Q: What does DFT (PBE) give for a two-dimensional structure of HfZrSnSe₆ (cell parameters taken from HfZrTiSe₆)?
A: The average nearest-neighbour interatomic distance is 2.679 Å, the out-of-plane distance between the outermost atoms is 3.278 Å and the average Sn-site bond length (6 nearest neighbors) is 2.733 Å.